{"formula": "non-crystalline SiCN:H (16 at.% Si, 63 at.% C, 7 at.% N and 14 at.% H, mass density 2.438 g cm⁻³)", "xc": "r2SCAN+rVV10", "remark": "a learned potential made the glass; this method failed its lab check; its conductivities tend to be low", "Allen–Feldman thermal conductivity κAF at T = 600 K [W/(m K)]": 1.71}